First-principles data

## Ga2AlAsN2 (Pm)
DFT (PBEsol) results
remark: doubtful: the result may have an error that comes from the set-up or the analysis
average distance between N and its 4 nearest neighbours: 2.027 angstrom

## Ga5AlP3N3 (Cm)
DFT (PBEsol) results
average distance between N and its 4 nearest neighbours: 2.004 angstrom
average distance between P and its 4 nearest neighbours: 2.307 angstrom

## In2Ga2As3N (Fmm2)
DFT (PBEsol) results
average distance between N and its 4 nearest neighbours: 2.099 angstrom

## In2Ga2AsN3 (Fmm2)
DFT (PBEsol) results
average distance between N and its 4 nearest neighbours: 2.103 angstrom

## InGaAl2P2N2 (Pm)
DFT (PBE) results
average distance between N and its 4 nearest neighbours: 2.079 angstrom
average distance between P and its 4 nearest neighbours: 2.366 angstrom

## B3As2N (Cmc21)
DFT (PBEsol) results
average distance between N and its 4 nearest neighbours: 1.619 angstrom

## Ga4AlPN4 (Imm2)
DFT (PBE) results
average distance between N and its 4 nearest neighbours: 1.993 angstrom

## Ga4Al2P5N (C2)
DFT (r2SCAN) results
average distance between N and its 4 nearest neighbours: 2.012 angstrom
average distance between P and its 4 nearest neighbours: 2.350 angstrom

## B8P3N5 (Cm)
DFT (PBEsol) results
average distance between N and its 4 nearest neighbours: 1.644 angstrom
average distance between P and its 4 nearest neighbours: 1.886 angstrom